Q: What does PET-MAD-S 1.6 (machine-learned potential) give for Pb9Sn2Si in No. 156?
A: The formation energy is 0.23 eV per atom.

Task: estimate the DFT-HSE06 result for YLiTe2 in No. 123.
Answer: formation energy -1.43 eV per atom

Q: What does DFT-r2SCAN give for AlGa3NAs3 in No. 25?
A: The formation energy is -0.44 eV per atom.

Task: estimate the vdW-DF3-opt1 result for ordered ZnSe0.5Te0.5 in No. 59 (remark: doubtful: it includes the strain energy of another functional's geometry).
Answer: formation energy -0.27 eV per atom

Q: What does r²SCAN+rVV10 give for ZrTi3Se8 in R-3m (remark: doubtful: it includes the strain energy of another functional's geometry)?
A: The formation energy is -1.34 eV per atom.

Q: What does MS-PBEl give for Sn3S4Se2 in No. 156 (remark: doubtful: it includes the strain energy of another functional's geometry)?
A: The formation energy is -0.32 eV per atom.

Q: What does DFT-HSE06 give for VZr2N in No. 71 (remark: doubtful: it includes the strain energy of another functional's geometry)?
A: The formation energy is -0.87 eV per atom.

Task: estimate the DFT-r2SCAN result for Zn2MgSrH8 in No. 65.
Answer: formation energy -0.07 eV per atom

Q: What does DFT-HSE06 give for BiIr4Hf4Sb3 in No. 215?
A: The formation energy is -1.06 eV per atom.

Task: estimate the vdW-DF3-opt2 result for SnV in No. 198.
Answer: formation energy 0.10 eV per atom

Q: What does LAK give for InPdTi in No. 194?
A: The formation energy is -0.37 eV per atom.

Task: estimate the DFT-r2SCAN result for OsRb2O2F4 in No. 12.
Answer: formation energy -2.25 eV per atom